HfZrO4 (Pc), N on O's site, on the O site with 2 Hf + 1 Zr neighbours at a mean 2.11 Å, net spin 1 μB at charge 0 and 0 μB at charge -1, in a metastable form at charge -1 by hybrid DFT (HSE06) (remark: one charge is never the lowest (negative U); such values missed their lab check) → relaxation energy in charge state 0, from the equilibrium geometry of charge state -1 1.22 eV, S_HR in charge state 0, from the geometry of charge state -1 33, accepting-mode phonon energy ħΩ for charge state 0, along the 0/-1 configuration coordinate 31 meV, relaxation energy in charge state -1, from the equilibrium geometry of charge state 0 1.23 eV, S_HR in charge state -1, from the geometry of charge state 0 32, accepting-mode phonon energy ħΩ for charge state -1, along the 0/-1 configuration coordinate 33 meV
Sn at the Mo(110)/TiN(111) coincidence interface with N-terminated TiN, most open Mo site substituted (one solute per 0.98 nm²), 14:13 commensurate cells, misorientation 0.8°, TiN strains 0.2% and -2.7% by DFT (r2SCAN) (remark: not checked against measurements; an idealized interface, with no sites tried inside the TiN) → E_seg relative to a substitutional site in bulk Mo (negative if bound) -0.35 eV
diamond(111) fully terminated by H, one H per top-layer C atom, ordered monolayer of the alkyne C14H26 (C-H* + R-C≡CH → C-CH=CHR*, R = dodecyl) by rev-vdW-DF2 (remark: not checked against measurements; a small difference, which magnifies errors) → ΔE per added molecule (3.65 → 4.56 molecules/nm², ΔE < 0 favorable) -2.5 eV, ΔE per added molecule (4.56 → 5.21 molecules/nm², ΔE < 0 favorable) -2.0 eV
amorphous InGaZnO_x (In/Ga/Zn molar ratio 3/2/1), Zn atom (bonded to 4 O; 3.57 Å from the defect) at interstitial H (charge -1; as H on metal; nearest metals In at 1.8 Å, In at 2.2 Å, Ga at 3.0 Å, Zn at 3.6 Å and In at 3.7 Å) by LAK on r2SCAN geometries (remark: such values missed their lab check; a learned potential made the glass; usually not the lowest form at this charge; includes a lasting rearrangement of the glass) → ⁶⁷Zn quadrupolar coupling constant C_Q 21.1 MHz
rutile titanium dioxide (P42/mnm), vanadium atom occupying a Ti lattice site, spin magnetic moments of 1 and 2 μB in charge states 0 and -1, respectively by DD-r2SCAN (remark: depends on the cell's size; the host also self-traps holes; such values missed their lab check) → vertical luminescence energy for valence-band hole capture, initial defect charge -1 1.19 eV, vertical optical transition energy for hole ionization at q = 0 3.31 eV
Si-N bond scission by aqueous H3PO4 in Si(NH2)2(OH)-NHSiH3 (a model cluster for Si3N4), 2 extra explicit H2O, [etchant] = 1 M, second alternative to the lowest path found, associative by ωB97M-V/C-PCM//B3LYP-D4 (remark: this method missed its lab check; rough, as a constrained structure stands in for a saddle; ωB97M-V's Si-N barriers are far below those from measured etch rates) → Gibbs free energy barrier at 25 °C (largest rise from the reactants or any preceding minimum) 54.7 kJ/mol
reaction Hf(NH3)Cp2Cl* → HfCp2Cl* + NH3* on Hf/N-terminated HfN(100) by harmonic transition-state theory on optB88-vdW//rev-vdW-DF2 (remark: the same calculation in rev-vdW-DF2 missed its lab check on barriers) → base-10 logarithm of the forward reaction rate constant in s⁻¹ at 200 °C 8.5, base-10 logarithm of the forward reaction rate constant in s⁻¹ at 300 °C 9.4, base-10 logarithm of the forward reaction rate constant in s⁻¹ at 400 °C 10.0, log10 k_b (s⁻¹ per site, unit coverages) at 300 °C -5.0
gaseous SnCl3(NiPr2), name: trichloro(diisopropylamido)tin by G0W0@ωB97X-D3(BJ)//ωB97X-D3(BJ) (remark: not checked against measurements) → IE of occupied level 14, numbered from the top with degenerate levels merged 14.5 eV, IE of occupied level 15, numbered from the top with degenerate levels merged 14.8 eV, IE of occupied level 16, numbered from the top with degenerate levels merged 15.3 eV, IE of occupied level 17, numbered from the top with degenerate levels merged 15.8 eV, IE of occupied level 18, numbered from the top with degenerate levels merged 16.5 eV, IE of occupied level 19, numbered from the top with degenerate levels merged 17.2 eV